DFT results

Within DFT-HSE06, gallium-site lead (Pb_Ga) in beta-gallium oxide in C2/m (in its lowest form at each charge) (remark: not checked against measurements) is found to have a ΔV_rel (q = +1, EF = EV) of 10.6 Å^3, a relaxation volume ΔV_rel of the +1 charge state, Fermi energy at the conduction band edge of 18.0 Å^3, a slope of defect formation energy vs. (001) biaxial tensile strain, charge state +1, Fermi level at VBM of -177 meV/% and a slope of defect formation energy vs. tensile strain, uniaxial stress along [100], charge +1, Fermi level at the valence band edge of -31 meV/%. Silicon-site aluminum (Al_Si) in fluorite-type cobalt disilicide in Fm-3m was studied in DFT-r2SCAN (remark: not checked against measurements), where its relaxation volume ΔV_rel equals 3.1 Å^3, its dE_f/dε for biaxial strain in the (001) plane, tension positive equals -31 meV/% and its strain derivative of the defect formation energy under uniaxial tension along [100] equals -10 meV/%. Phosphorus-site nitrogen (N_P) in ZB indium phosphide (in its lowest form at each charge) was studied in DFT-HSE06, where its Ω_rel at q = 0 equals -25.6 Å^3, its biaxial strain coefficient of the formation energy, (001) plane, tensile strain positive, charge state q = 0 equals 103 meV/% and its formation energy change per unit tensile strain under [110] uniaxial stress, defect charge 0 equals 51 meV/%. Within DFT-HSE06, B on Si's site next to a vacancy of C in 4H-SiC in P63mc (in its lowest form at each charge) (remark: not checked against measurements) is found to have a ΔV_rel (q = +1, EF = EV) of -6.7 Å^3, a relaxation volume ΔV_rel of the +1 charge state, Fermi energy at the conduction band edge of -6.3 Å^3, a slope of defect formation energy vs. (001) biaxial tensile strain, charge state +1, Fermi level at VBM of 284 meV/% and a slope of defect formation energy vs. tensile strain, uniaxial stress along [100], charge +1, Fermi level at the valence band edge of 112 meV/%.